{"compound": "pair of neutral Be and Al atoms in vacuum", "system": "pair energy minus the sum of the isolated-atom energies, lowest state found", "method": "scalar-relativistic PBE0", "remark": "not checked against measurements", "pair interaction energy at an interatomic distance of 2 Å [eV]": -0.221, "pair interaction energy at an interatomic distance of 2.2 Å [eV]": -0.678}
{"compound": "pair of neutral S and Sn atoms in vacuum", "system": "pair energy minus the sum of the isolated-atom energies, lowest state found", "method": "scalar-relativistic MP2", "remark": "not checked against measurements", "pair interaction energy at an interatomic distance of 0.25 Å [eV]": 8465.8, "pair interaction energy at an interatomic distance of 0.3 Å [eV]": 5653.6, "pair interaction energy at an interatomic distance of 0.35 Å [eV]": 3891.1, "pair interaction energy at an interatomic distance of 0.4 Å [eV]": 2728.5, "pair interaction energy at an interatomic distance of 0.45 Å [eV]": 1972.7, "pair interaction energy at an interatomic distance of 0.5 Å [eV]": 1466.2}
{"compound": "an isolated pair of neutral Ca and Hg atoms", "system": "lowest electronic state found, relative to the separate atoms", "method": "scalar-relativistic MP2", "remark": "not checked against measurements", "pair interaction energy at an interatomic distance of 1.1 Å [eV]": 114.2, "pair interaction energy at an interatomic distance of 1.2 Å [eV]": 76.94, "pair interaction energy at an interatomic distance of 1.3 Å [eV]": 52.68, "pair interaction energy at an interatomic distance of 1.4 Å [eV]": 36.67, "pair interaction energy at an interatomic distance of 1.5 Å [eV]": 26.01, "pair interaction energy at an interatomic distance of 1.6 Å [eV]": 18.84}
{"compound": "an isolated pair of neutral O and Cs atoms", "system": "lowest electronic state found, relative to the separate atoms", "method": "scalar-relativistic ωB97M-V", "remark": "not checked against measurements", "pair interaction energy at an interatomic distance of 0.5 Å [eV]": 869.5, "pair interaction energy at an interatomic distance of 0.6 Å [eV]": 497.6, "pair interaction energy at an interatomic distance of 0.7 Å [eV]": 304.1, "pair interaction energy at an interatomic distance of 0.8 Å [eV]": 191.3, "pair interaction energy at an interatomic distance of 0.9 Å [eV]": 118.3, "pair interaction energy at an interatomic distance of 1 Å [eV]": 71.18}
{"compound": "pair of neutral Tc and Sb atoms in vacuum", "system": "pair energy minus the sum of the isolated-atom energies, lowest state found", "method": "scalar-relativistic MP2", "remark": "not checked against measurements; less sure, as one determinant describes the pair poorly", "pair interaction energy at an interatomic distance of 1.4 Å [eV]": 46.81, "pair interaction energy at an interatomic distance of 1.5 Å [eV]": 30.15}
{"compound": "pair of neutral Ti and Zr atoms in vacuum", "system": "pair energy minus the sum of the isolated-atom energies, lowest state found", "method": "scalar-relativistic LDA", "remark": "not checked against measurements", "pair interaction energy at an interatomic distance of 1.2 Å [eV]": 40.14, "pair interaction energy at an interatomic distance of 1.3 Å [eV]": 22.59, "pair interaction energy at an interatomic distance of 1.4 Å [eV]": 11.37, "pair interaction energy at an interatomic distance of 1.5 Å [eV]": 4.313, "pair interaction energy at an interatomic distance of 1.6 Å [eV]": 0.060, "pair interaction energy at an interatomic distance of 1.8 Å [eV]": -3.665}
{"compound": "isolated neutral Kr–Kr diatomic system", "system": "pair energy minus the sum of the isolated-atom energies, lowest state found", "method": "scalar-relativistic LDA", "remark": "the same calculation in r2SCAN missed its lab check on noble gases' repulsion below 80 eV", "pair interaction energy at an interatomic distance of 0.7 Å [eV]": 654.6, "pair interaction energy at an interatomic distance of 0.8 Å [eV]": 406.5, "pair interaction energy at an interatomic distance of 0.9 Å [eV]": 267.5, "pair interaction energy at an interatomic distance of 1 Å [eV]": 181.9, "pair interaction energy at an interatomic distance of 1.1 Å [eV]": 125.6, "pair interaction energy at an interatomic distance of 1.2 Å [eV]": 87.60}
{"compound": "pair of neutral Nb and Cd atoms in vacuum", "system": "pair energy minus the sum of the isolated-atom energies, lowest state found", "method": "scalar-relativistic PBE0", "remark": "not checked against measurements", "pair interaction energy at an interatomic distance of 0.3 Å [eV]": 11506.5, "pair interaction energy at an interatomic distance of 0.35 Å [eV]": 7913.4, "pair interaction energy at an interatomic distance of 0.4 Å [eV]": 5457.5, "pair interaction energy at an interatomic distance of 0.45 Å [eV]": 3870.6, "pair interaction energy at an interatomic distance of 0.5 Å [eV]": 2842.6, "pair interaction energy at an interatomic distance of 0.6 Å [eV]": 1635.1}